DFT results

- BaAu₂Ga₂ (#129): WC near-Fermi-level density of states (DOS, window half-width ≈ 0.4 eV) 0.544 states/eV per atom